DFT results

cubic SnCuPt6(110) surface [Fm-3m] | r2SCAN | E_vac − EF 4.89 eV
tetragonal W3Nb2(215) surface [I4/mmm] | r2SCAN | E_vac − EF 3.98 eV
orthorhombic ordered Pd2Ge0.5Si0.5(114) surface [Pnma] | r2SCAN | E_vac − EF 4.92 eV
monoclinic Pt4La2B(001) surface [C2/m] | r2SCAN | E_vac − EF 2.78 eV